According to PBEsol with spin–orbit coupling, Mg<sub>4</sub>RhPtSi<sub>2</sub> (space group P-6m2, #187) has a superconducting transition temperature for μ* = 0.10 of 0.00 K and a superconducting transition temperature for μ* = 0.16 of 0.00 K.
At the PBEsol with spin–orbit coupling level, SrHgSn (space group P6<sub>3</sub>mc, #186) shows a superconducting transition temperature for μ* = 0.10 of 0.00 K and a superconducting transition temperature for μ* = 0.16 of 0.00 K.
At the r²SCAN level, spinel CuCo<sub>2</sub>S<sub>4</sub> shows a superconducting transition temperature for μ* = 0.10 of 3.4 K and a superconducting transition temperature for μ* = 0.16 of 1.1 K.
According to r²SCAN, LaRu<sub>2</sub>GeN (space group Cmcm, #63) has a superconducting transition temperature for μ* = 0.10 of 0.80 K and a superconducting transition temperature for μ* = 0.16 of 0.10 K.
At the r²SCAN level, EuGe2-type BaSi<sub>2</sub> shows a superconducting transition temperature for μ* = 0.10 of 0.38 K and a superconducting transition temperature for μ* = 0.16 of 0.00 K.
According to r²SCAN, YGa2 (space group P6/mmm) has a superconducting transition temperature for μ* = 0.10 of 2.3 K and a superconducting transition temperature for μ* = 0.16 of 0.96 K.
At the r²SCAN level, LaRhSi<sub>3</sub> (space group I4mm, #107) shows a superconducting transition temperature for μ* = 0.10 of 3.6 K and a superconducting transition temperature for μ* = 0.16 of 1.2 K.
At the r²SCAN level, Sr2Ir (space group Fm-3m) shows a superconducting transition temperature for μ* = 0.10 of 0.61 K and a superconducting transition temperature for μ* = 0.16 of 0.13 K.
At the PBEsol with spin–orbit coupling level, Ta4CuGe (space group I422) shows a superconducting transition temperature for μ* = 0.10 of 0.59 K and a superconducting transition temperature for μ* = 0.16 of 0.00 K.
According to PBEsol with spin–orbit coupling, YHf2N3 (space group P-3m1) has a superconducting transition temperature for μ* = 0.10 of 4.6 K and a superconducting transition temperature for μ* = 0.16 of 1.5 K.
At the r²SCAN level, L12 HfAl3 (space group Pm-3m) shows a superconducting transition temperature for μ* = 0.10 of 0.69 K and a superconducting transition temperature for μ* = 0.16 of 0.00 K.
According to r²SCAN, L10 NiZn has a superconducting transition temperature for μ* = 0.10 of 0.00 K and a superconducting transition temperature for μ* = 0.16 of 0.00 K.
According to PBEsol with spin–orbit coupling, PtSi<sub>2</sub> (space group Pnnm, #58) has a superconducting transition temperature for μ* = 0.10 of 0.57 K and a superconducting transition temperature for μ* = 0.16 of 0.00 K.
According to r²SCAN, YPdCuSi2 (space group I-4m2) has a superconducting transition temperature for μ* = 0.10 of 0.00 K and a superconducting transition temperature for μ* = 0.16 of 0.00 K.
According to r²SCAN, ScNi4As2 (space group P42/mnm) has a superconducting transition temperature for μ* = 0.10 of 0.00 K and a superconducting transition temperature for μ* = 0.16 of 0.00 K.
At the r²SCAN level, BaAg<sub>2</sub> (space group P6/mmm, #191) shows a superconducting transition temperature for μ* = 0.10 of 0.00 K and a superconducting transition temperature for μ* = 0.16 of 0.00 K.
At the r²SCAN level, LaHf<sub>2</sub>Ir<sub>2</sub> (space group I4/mmm, #139) shows a superconducting transition temperature for μ* = 0.10 of 1.0 K and a superconducting transition temperature for μ* = 0.16 of 0.27 K.
At the r²SCAN level, YCd3 (space group Fm-3m) shows a superconducting transition temperature for μ* = 0.10 of 0.10 K and a superconducting transition temperature for μ* = 0.16 of 0.00 K.
At the r²SCAN level, HfCo<sub>2</sub>Si<sub>2</sub> (space group I4/mmm, #139) shows a superconducting transition temperature for μ* = 0.10 of 0.00 K and a superconducting transition temperature for μ* = 0.16 of 0.00 K.
At the r²SCAN level, La<sub>2</sub>InGe<sub>2</sub> (space group P4/mbm, #127) shows a superconducting transition temperature for μ* = 0.10 of 1.7 K and a superconducting transition temperature for μ* = 0.16 of 0.55 K.
At the r²SCAN level, Fe3AlSi2 (space group P4/mmm) shows a superconducting transition temperature for μ* = 0.10 of 0.00 K and a superconducting transition temperature for μ* = 0.16 of 0.00 K.
At the r²SCAN level, MgRu<sub>6</sub>P<sub>4</sub> (space group P-6m2, #187) shows a superconducting transition temperature for μ* = 0.10 of 0.79 K and a superconducting transition temperature for μ* = 0.16 of 0.13 K.
According to r²SCAN, TiIrPtZn (space group I-4m2) has a superconducting transition temperature for μ* = 0.10 of 0.00 K and a superconducting transition temperature for μ* = 0.16 of 0.00 K.
At the PBEsol with spin–orbit coupling level, ScTeS (space group Cmcm, #63) shows a superconducting transition temperature for μ* = 0.10 of 0.00 K and a superconducting transition temperature for μ* = 0.16 of 0.00 K.